Simulation summary

Q: What does rev-vdW-DF2 give for WBiI (P-6m2)?
A: The density is 11.29 g/cm³, the mean distance to the nearest neighbour is 2.867 Å, the lattice constant a is 3.390 Å, the lattice constant c is 15.36 Å and the mean distance from the Bi site to its 3 nearest neighbours is 2.903 Å.

Task: estimate the GGA-PBEsol result for V4HfCN4 (R3m).
Answer: density 8.197 g/cm³, mean distance to the nearest neighbour 2.069 Å, lattice constant a 2.965 Å, lattice constant c 35.94 Å and mean distance from the V site to its 6 nearest neighbours 2.069 Å

Task: estimate the GGA-PBEsol result for InGaAlP3 (P3m1).
Answer: density 3.843 g/cm³, mean distance to the nearest neighbour 2.386 Å, lattice constant a 3.952 Å, lattice constant c 9.723 Å and mean distance from the P site to its 4 nearest neighbours 2.425 Å

Task: estimate the GGA-PBE result for NbVSe5 (Pmn21).
Answer: density 4.333 g/cm³, mean distance to the nearest neighbour 2.416 Å, lattice constant a 4.146 Å, lattice constant b 7.091 Å, lattice constant c 14.04 Å and mean distance from the Se site to its first shell of neighbours 2.458 Å